LaAlO$_3$ (amorphous), reaction La-O + H2 → La-H + H-O of one molecule with one La-O bond, attack at La in 6-fold O coordination, breaking a typical 2.68 Å bond to O, which has 1 Al and 3 La nearest neighbors and bond angles of 92°, 100° and 141° with that bond by transition-state theory on r²SCAN+rVV10 (remark: not checked against measurements; a learned potential made the glass; other bonds change too; may be several orders of magnitude too high; the search is unsure in glasses with a metal; the attacked bond doesn't fully break; no tunnelling or back reaction) -> log10 of the rate constant in s⁻¹ (once the molecule is beside the bond, 25 °C) -6.0, log10 of the rate per bond in s⁻¹ (in equilibrium with the gas at 1 bar, 25 °C) -29.1
diffusion of N toward the bulk at the stepped Ir(211) surface, weakest-bound N_ads of 7 per cell (9.6 atoms nm⁻²), starting in the first 2.15 Å below the surface and ending 2.15–4.3 Å below it, both at minimum-energy sites, coadsorbates staying on the surface by RPBE + harmonic transition-state theory on rescaled rev-vdW-DF2 geometries and vibrations (remark: not checked against measurements) -> log10 of the rate constant in s⁻¹ (200 °C) -4.4, log10 of the rate constant in s⁻¹ (300 °C) -1.3, log10 of the rate constant in s⁻¹ (400 °C) 0.8